Calculated properties

Crystal  Space group  Method  Result
Ag5SF5  C2/m, no. 12  DFT-r2SCAN  unscreened plasma energy of the conduction electrons 2.15 eV; minimum unscreened plasma energy over polarizations 1.01 eV; lowest plasmon energy 2.38 eV; optical transparency window width ΔE above the plasmon 0.00 eV; plasmonic quality factor −ε1/ε2 at 633 nm 0.20; solar absorptance of an opaque sample 69 %
YAtCl2  C2/m  r²SCAN+rVV10  Y–Cl nearest-neighbor distance 2.64 Å; Y–At nearest-neighbor distance 3.11 Å
Ba2ZnHfTe5  Cmc2_1, no. 36  r²SCAN+rVV10  mean atomic volume 33.8 Å³/atom
C16H15NOS  Cc  r²SCAN+rVV10  mean C Bader volume 9.9 Å^3; mean H Bader volume 6.7 Å^3; mean O Bader volume 18.7 Å^3; mean N Bader volume 10.3 Å^3; mean S Bader volume 24.2 Å^3
CaAl2As2O7  R32, no. 155  DFT-r2SCAN  ratio of bulk modulus to shear modulus 2.54; longitudinal sound velocity 5.81 km s⁻¹; speed of sound (transverse waves) 2.95 km s⁻¹; mean sound speed 3.31 km s⁻¹; T_Debye 405 K; glass limit of κ_lat 1.1 W m⁻¹ K⁻¹
C14H12Br4  P-1, no. 2  r²SCAN+rVV10  theoretical energy band gap 2.51 eV
C13H14N2O2  P-1, no. 2  r²SCAN with spin–orbit coupling  spin splitting of the valence band 0.00 meV; spin-splitting parameter α of the valence band 0.00 eV Å; magnitude of the conduction-band spin splitting 0.00 meV; coefficient α of the linear-in-k spin splitting in the conduction band 0.00 eV Å
Ti6InBi  Amm2, no. 38  DFT-r2SCAN  plasma frequency ωp 1.74 eV; root-mean-square Fermi velocity 1.76 ×10⁵ m/s; ρ·λ 31.3 ×10⁻¹⁶ Ω m²; smallest principal plasma frequency 1.36 eV; maximum Drude plasma frequency 2.20 eV; figure of merit ρλ along the optimal transport axis 20.6 ×10⁻¹⁶ Ω m²
CsK4CuSb2  R-3m  r²SCAN+rVV10  5s-projected electron count per Sb site in the occupied bands 1.7; centroid of the occupied Sb 5s PDOS (E_VBM = 0) -8.05 eV; 5p-projected electron count per Sb site in the occupied bands 4.7; centroid of the occupied Sb 5p PDOS (E_VBM = 0) -1.04 eV
Sr2CaPt7Al2  R-3m, no. 166  DFT-r2SCAN  EFG tensor eigenvalue Vzz for Sr 0.11 ×10²¹ V/m²; asymmetry parameter η of the Sr EFG tensor 0.00; magnitude of CQ(Sr) 0.843 MHz; highest nuclear quadrupole resonance frequency of strontium 0.140 MHz; EFG tensor eigenvalue Vzz for Ca 1.90 ×10²¹ V/m²; asymmetry parameter η of the Ca EFG tensor 0.00
NaZnCrF6  P-31c, no. 163  r²SCAN+U  magnetic moment per atom 0.33 μB per atom
KSrReH9  Pnma  DFT-r2SCAN  PDOS(EF) of strontium 4d orbitals per eV per atom of Sr 0.52; PDOS(EF) of rhenium 5d orbitals per eV per atom of Re 0.50; PDOS(EF) of hydrogen 1s orbitals per eV per atom of H 0.033
Cu3Cr4(PO4)6  P-1  r²SCAN+U  bulk modulus K 146 GPa
YZn4Si2  Cmmm, no. 65  DFT-r2SCAN  EFG tensor eigenvalue Vzz for Y 4.45 ×10²¹ V/m²; asymmetry parameter η of the Y EFG tensor 0.06; EFG tensor eigenvalue Vzz for Si 2.32 ×10²¹ V/m²; asymmetry parameter η of the Si EFG tensor 0.10
C4H10BN3  P21/c  r²SCAN+rVV10  theoretical smallest direct gap 5.21 eV
Ti4W2C3S3  C2/c, no. 15  DFT-r2SCAN  theoretical energy band gap 0.00 eV